MACE-MPA-0 (machine-learned potential) gives Mn substituting for Pd in Pd2In3 in P-3m1 (1 in 12) a substitutional energy of 1.6 eV. As measured, PbO2 (β, P42/mnm) has a formation enthalpy of -66.12 kcal/mol, or -0.9557 eV/atom (298 K). SCAN gives PbO2 in Pnma (remark: doubtful: it includes the strain energy of another functional's geometry) an E$_{f}$ of -1.0 eV per atom. r2SCAN+D3(BJ) predicts that As$_{4}$O$_{2}$SeS$_{3}$ in #8 (remark: doubtful) has a directionally averaged hole effective mass (harmonic mean) of 1.016 m_0. MGGAC predicts that the neutral arsenic vacancy (site 3 of 4) in In$_{5}$Al$_{2}$As$_{7}$ in #119 (28-atom simulation cell) (remark: doubtful) has a total spin moment per cell of 0.347 μB and a largest local magnetic moment (spin contribution) of 0.060 μB.